First-principles data

Formula & Case & Theory & Remark & Result \\
\hline
GaAs (gallium monoarsenide) & H at an interstitial site complexed with a C substitutional on As, charge 0, C3v symmetry, local vibrational mode: the highest of 4, mainly a stretch of C-H & HSE06 at r2SCAN's lattice & - & harmonic frequency calculated in the 64-atom host supercell with one k-point 2915 cm⁻¹ \\
gaseous W(vinyl)F5⁺ & doublet, rearranged, cation of: pentafluoro(vinyl)tungsten & ωB97X-D3(BJ) & - & Hirshfeld charge q(W) 1.04 e; minimum Hirshfeld charge on a single F atom -0.13 e; max. Hirshfeld charge on one F atom 0.02 e; Hirshfeld spin population on the W atom 0.75; min. Hirshfeld spin on one F atom 0.01; maximum Hirshfeld N_α − N_β on one F atom 0.08 \\
C–Si bond scission of adsorbed SiC to C* and Si* on Rh(211) & - & harmonic transition-state theory on optB88-vdW//rev-vdW-DF2 & the same calculation in rev-vdW-DF2 missed its lab check on barriers & base-10 logarithm of the forward reaction rate constant in s⁻¹ at 200 °C 8.7; base-10 logarithm of the forward reaction rate constant in s⁻¹ at 300 °C 9.5; base-10 logarithm of the forward reaction rate constant in s⁻¹ at 400 °C 10.1; base-10 logarithm of the per-site reverse rate constant in s⁻¹ at 300 °C and unit coverages 1.2 \\
amorphous In-Ga mixed oxide with a molar In-to-Ga ratio of 3:1 & O atom (bonded to 2 In and 2 Ga; 3.73 Å from the defect) at an O vacancy (charge +2; the missing O was bonded to 1 In and 2 Ga; nearest metals Ga at 2.1 Å, In at 2.3 Å, Ga at 2.8 Å, In at 3.4 Å and Ga at 3.4 Å) & DFT (r2SCAN) & not checked against measurements; a learned potential made the glass; includes a lasting rearrangement of the glass; without the cell's charged background, about 0.2 eV higher per unit of positive charge; with the core hole its sign may differ & initial-state contribution to the O 1s binding energy shift from the average over O atoms in the defect-free film 1.11 eV; defect-induced initial-state shift in the O 1s binding energy of the same atom 0.45 eV \\
wurtzite AlN with Ga on 66.7% of the cation sites & stress-free, one quasi-random Ga32Al16N48 cell & DFT (PBEsol) & the same calculation in HSE06 missed its lab check & calculated band-gap energy (counting any defect levels) 2.59 eV \\
gas-phase reaction RhCl(PF3)2 → RhCl(PF3) + PF3 & - & ωB97M(2)//PBE0-D3(BJ) & not checked against measurements; spin-orbit coupling is treated only roughly; a ground state's spin is unsure & bond-breaking enthalpy at 298 K 221.7 kJ mol⁻¹ \\
interstitial oxygen in amorphous gallium zinc oxide (Ga:Zn = 2:1) & at a site where it rests at charge 0 as a peroxide ion, with O bonded to Ga at 1.89 Å, Ga at 2.00 Å, Zn at 2.45 Å, and O bonded to Zn at 1.97 Å, Ga at 2.07 Å & DD-PBE0 & a learned potential made the glass; not checked against measurements, and a related check on crystals missed; a single hole may be bound too weakly; one site in one model & effective correlation energy U -1.09 eV \\
monoclinic hafnium(IV) oxide & O vacancy, O site, CN = 3 (Hf), d_avg = 2.08 Å, M = 0 μB (q = +2), 1 μB (q = +1) & hybrid DFT (HSE06) & - & (+2/+1) level relative to the valence band maximum 3.65 eV; (+2/+1) level's depth below the conduction band minimum 2.07 eV \\
Mo/Ir(100), single adatom at a close-packed step & - & transition-state theory on RPBE with r2SCAN+rVV10's prefactor & the same calculation in r2SCAN+rVV10 missed its lab check on barriers & per-path rate constant for interlayer hopping down the step at 25 °C 4.7e-16 s⁻¹; per-path rate constant for interlayer hopping down the step at 100 °C 2e-10 s⁻¹; per-path rate constant for interlayer hopping down the step at 250 °C 0.00049 s⁻¹; per-path rate constant for interlayer hopping down the step at 400 °C 1.7 s⁻¹ \\
amorphous In-Zn oxide (In:Zn = 2:1) & In atom (bonded to 4 O; 3.57 Å from the defect) at an O vacancy holding one H (charge +1; as H on metal; the missing O was bonded to 3 In; nearest metals In at 2.0 Å, In at 2.1 Å, In at 2.8 Å, In at 3.3 Å and In at 3.7 Å) & DFT (r2SCAN) & not checked against measurements; a learned potential made the glass; without the cell's charged background, about 0.2 eV higher per unit of positive charge; with the core hole its sign may differ & initial-state contribution to the In 1s binding energy shift from the average over In atoms in the defect-free film 0.42 eV; defect-induced initial-state shift in the In 1s binding energy of the same atom 0.01 eV \\
solid Ga(thf)Cl3 & molecular crystal, space group P21/m, Z = 2 in the primitive cell & r2SCAN+rVV10//rev-vdW-DF2 & the same calculation in rev-vdW-DF2 missed its lab check on differences between like compounds & static-lattice sublimation energy 96.9 kJ mol⁻¹; sublimation enthalpy ΔH_sub at 298 K 91.7 kJ mol⁻¹ \\
wurtzite GaN co-doped with Zn on 4.17% of cation sites and O on 4.17% of anion sites & 0 GPa, one Ga46Zn2N46O2 quasirandom supercell, spatially uniform +P to −P switching through P6_3/mmc & DFT-LDA & - & spontaneous polarisation along c, taken as half the switched charge 134.3 μC/cm² \\
product complex that precedes separation into MoCl4 and SiCl(NH2)3 in the vapor-phase MoCl5 + Si(NH2)3 reaction & triplet; second reactant: a molecular model of a K centre, which is a threefold Si with an unpaired electron; surface modeled: silicon nitride & PW6B95-D3(BJ)//ωB97X-D3(BJ) (ωB97X-V for some structures) & not checked against measurements & H − H(separated reactants) at 298 K -438.5 kJ mol⁻¹ \\
gas-phase dissociative electron attachment e⁻ + GeH3(NHtBu) → GeH3 + NHtBu⁻ & - & r2SCAN-D4//ωB97X-D3(BJ) & not checked against measurements & 0 K thermochemical threshold energy 2.40 eV \\
rearranged model of NH2- and NH-bearing amorphous Si3N4 with HF adsorbed at an areal density of 1.7 nm⁻² & removal of one surface atom as NH3(g), in-plane supercell area: 1.16 nm2 & HSE06//r2SCAN+rVV10 & not checked against measurements; a rebuilt layer, which a real surface needn't reach; an upper bound; one patch of a glass that a learned potential made & E_removal (easiest site found, any ligands from the surface) 1.54 eV \\
an adlayer of atomic N on Al/Rh-terminated RhAl(110) & 1.01 nm² cell & rev-vdW-DF2 & the surface itself rearranges & φ (coverage 5.9 nm⁻²) 4.79 eV; layer-averaged Bader charge of the adsorbates at a surface density of 5.9 nm⁻² -1.73 e; φ (coverage 7.9 nm⁻²) 4.63 eV; layer-averaged Bader charge of the adsorbates at a surface density of 7.9 nm⁻² -1.74 e; φ (coverage 9.9 nm⁻²) 4.85 eV; layer-averaged Bader charge of the adsorbates at a surface density of 9.9 nm⁻² -1.71 e \\